Co$_5$Al$_3$ (#229) / EAM (force field) / lowest optical phonon at the zone centre (negative if imaginary) 37.27 cm⁻¹
Mg$_4$CuGa (#97), +3% (100) biaxial strain, out-of-plane dimension fixed / DFT-r2SCAN / lowest optical phonon at the zone centre (negative if imaginary) 98.10 cm⁻¹
Ti2Sn3C5 (R3m) / DFT-r2SCAN / lowest optical phonon at the zone centre (negative if imaginary) 69.33 cm⁻¹ / mean lattice thermal conductivity at 300 K 62.78 W/(m K) / lattice thermal conductivity across the c axis at 300 K 81.75 W/(m K) / mean lattice thermal conductivity at 300 K with a single isotope of each element 80.80 W/(m K)
ordered In$_{0.5}$Ga$_{0.25}$Al$_{0.25}$P$_{0.75}$Sb$_{0.25}$ (#8) / DFT-r2SCAN / lowest optical phonon at the zone centre (negative if imaginary) 61.95 cm⁻¹
ZrCuIn$_2$ (#123), in the ZrAgIn$_2$ lattice / DFT-r2SCAN / lowest optical phonon at the zone centre (negative if imaginary) 47.60 cm⁻¹
Ag$_3$TaSSe$_3$ (#160), biaxial ε$_∥$ = -1.5%, (0001) plane / DFT-PBEsol / lowest optical phonon at the zone centre (negative if imaginary) 40.97 cm⁻¹ / mean electronic relative permittivity 5.678 / long-wavelength refractive index (mean over directions) 2.383 / birefringence (extraordinary less ordinary index) 0.059
CdY$_2$PbO$_6$ (#146), in the CdBi$_2$PbO$_6$ lattice / DFT-r2SCAN / lowest optical phonon at the zone centre (negative if imaginary) 85.13 cm⁻¹
Hg3Zn3Se4Te2 (Cm), at 2 GPa / DFT-PBEsol / lowest optical phonon at the zone centre (negative if imaginary) 14.74 cm⁻¹
SrAgO$_2$ (#123), +1.6% [001] uniaxial strain / DFT (LDA) / lowest optical phonon at the zone centre (negative if imaginary) 84.97 cm⁻¹
TaMn$_4$Ru (#216) / MACE-MPA-0 (machine-learned potential) / lowest optical phonon at the zone centre (negative if imaginary) -45.40 cm⁻¹
ordered In$_{0.8}$Al$_{0.2}$Sb$_{0.6}$P$_{0.4}$ (#8), biaxial ε$_∥$ = +1%, (001) plane / DFT-r2SCAN / lowest optical phonon at the zone centre (negative if imaginary) 41.69 cm⁻¹
zinc silicate-II, at 9 GPa / r2SCAN+D3(BJ)-ATM / lowest optical phonon at the zone centre (negative if imaginary) 80.36 cm⁻¹ / mean electronic relative permittivity 3.215 / long-wavelength refractive index (mean over directions) 1.793 / birefringence (extraordinary less ordinary index) -0.019; vs observed: Zn2SiO4 (rhombohedral, R-3) at ambient pressure: size of the birefringence 0.02; Zn2SiO4 (willemite, R-3) at ambient pressure: refractive index 1.691 (at 589 nm)
La$_2$PdCuZn$_4$ (#38) / DFT-PBEsol / lowest optical phonon at the zone centre (negative if imaginary) 67.05 cm⁻¹ / electron-phonon coupling constant λ 0.408 / electrons' mean free path at 300 K 5.250 nm
CuAl2-type In$_2$Cu, [001]–[100] shear strain: +3% / DFT-r2SCAN / lowest optical phonon at the zone centre (negative if imaginary) 69.06 cm⁻¹
Zr$_3$W$_3$Ge$_2$Si (#189) / MACE-MPA-0 (machine-learned potential) / lowest optical phonon at the zone centre (negative if imaginary) 92.38 cm⁻¹
HfMnPdRh (F-43m) / DFT-r2SCAN / lowest optical phonon at the zone centre (negative if imaginary) 127.6 cm⁻¹
NiSi (C2/m) / DFT-PBEsol / lowest optical phonon at the zone centre (negative if imaginary) 175.2 cm⁻¹
La$_2$GeMoO$_8$ (#82), +2.4% (001) biaxial strain, out-of-plane dimension fixed / DFT-PBEsol / lowest optical phonon at the zone centre (negative if imaginary) 82.25 cm⁻¹ / mean electronic relative permittivity 4.676 / long-wavelength refractive index (mean over directions) 2.163 / birefringence (extraordinary less ordinary index) -0.054
Au$_2$In$_2$BiSb (#115), +3% (001) biaxial strain, out-of-plane dimension fixed / PET-OMat-S (machine-learned potential) / lowest optical phonon at the zone centre (negative if imaginary) 31.58 cm⁻¹
MgInP (#156) / PET-OMat-S (machine-learned potential) / lowest optical phonon at the zone centre (negative if imaginary) 125.7 cm⁻¹
KInO$_2$ (#194) / DFT-PBEsol / lowest optical phonon at the zone centre (negative if imaginary) 52.68 cm⁻¹ / mean electronic relative permittivity 3.966 / long-wavelength refractive index (mean over directions) 1.992 / birefringence (extraordinary less ordinary index) -0.186
GaAl4As5 (Cm) / DFT-r2SCAN / lowest optical phonon at the zone centre (negative if imaginary) 80.48 cm⁻¹
Cr2Tl (I4/mmm) / DFT-r2SCAN / lowest optical phonon at the zone centre (negative if imaginary) 125.0 cm⁻¹
CdRh2In (Fm-3m) / DFT-PBEsol / lowest optical phonon at the zone centre (negative if imaginary) 154.8 cm⁻¹
Zr$_2$ZnC (#166) / PET-MAD-S 1.6 (machine-learned potential) / lowest optical phonon at the zone centre (negative if imaginary) 104.0 cm⁻¹
La$_2$PdSi$_3$ (#25), biaxial ε$_∥$ = +3%, (001) plane / DFT-PBEsol / lowest optical phonon at the zone centre (negative if imaginary) 83.30 cm⁻¹
Ti$_6$PtGa (#200) / PET-MAD-S 1.6 (machine-learned potential) / lowest optical phonon at the zone centre (negative if imaginary) 117.3 cm⁻¹
monoclinic Al₂Li₂SeS₃ (C2) / MACE-MPA-0 (machine-learned potential) / lowest optical phonon at the zone centre (negative if imaginary) 98.54 cm⁻¹
Fr$_2$ZnF$_5$ (#123), -1% [110] uniaxial strain / DFT-PBEsol / lowest optical phonon at the zone centre (negative if imaginary) 41.70 cm⁻¹
InGa$_6$As$_5$Sb$_2$ (#44) / DFT-r2SCAN / lowest optical phonon at the zone centre (negative if imaginary) 34.97 cm⁻¹
Zr$_2$Al (#140), +3% [100] uniaxial strain / DFT-PBEsol / lowest optical phonon at the zone centre (negative if imaginary) 74.62 cm⁻¹
Mg$_3$BeSe$_2$Te$_2$ (#160) / DFT-HSE06 / lowest optical phonon at the zone centre (negative if imaginary) 37.64 cm⁻¹